1. CoNi₃Si₈ (space group Pm3̄m), -2.25% uniaxial strain along [110]: HSE06 hybrid DFT density of electronic states g(E) within roughly 0.4 eV on either side of the Fermi level 0.105 states/eV per atom
2. ZrTi (space group P3̄m1), 4 + 4 superlattice: optPBE-vdW density of electronic states g(E) within roughly 0.4 eV on either side of the Fermi level 1.410 states/eV per atom
3. YLuSbTe (space group C2/m): DFT (PBEsol) density of electronic states g(E) within roughly 0.4 eV on either side of the Fermi level 0.394 states/eV per atom, shear modulus (VRH average) 36.85 GPa, Young's modulus E in the Hill approximation 93.49 GPa, highest Γ-point phonon frequency of the simulation cell 180.9 cm⁻¹, formation energy referenced to the R3̄m phases of Y₂SbTe and Lu₂SbTe -0.822 meV/atom, ν_H 0.269
4. Nb₃Se (space group Pm3̄n): HSE12s+SOC density of electronic states g(E) within roughly 0.4 eV on either side of the Fermi level 0.451 states/eV per atom, shear modulus (VRH average) 88.18 GPa, Young's modulus E in the Hill approximation 227.6 GPa, C11 298.0 GPa, C12 122.5 GPa, C44 88.50 GPa
5. LaCo₂BSi (space group I4mm): r2SCAN meta-GGA density of electronic states g(E) within roughly 0.4 eV on either side of the Fermi level 0.519 states/eV per atom, highest Γ-point phonon frequency of the simulation cell 590.3 cm⁻¹
6. Co₄Nb₃V (space group I4/mmm): SOGGA density of electronic states g(E) within roughly 0.4 eV on either side of the Fermi level 1.135 states/eV per atom, formation energy referenced to the P4/mmm phases of CoV and CoNb 27.80 meV/atom
7. ScNi₃B₂ (space group P6/mmm): DFT-LDA density of electronic states g(E) within roughly 0.4 eV on either side of the Fermi level 0.602 states/eV per atom
8. Ti₂Mo₂Se₅Te₃ (space group P3m1), +1% biaxial strain in the (0001) plane: rVV10 density of electronic states g(E) within roughly 0.4 eV on either side of the Fermi level 0.414 states/eV per atom, strain energy per atom 1.677 meV/atom, mean in-plane stress (negative in compression) 1.235 GPa